Computed values

Ca2SnSbN (space group #123); r2SCAN; E_form -0.76 eV/atom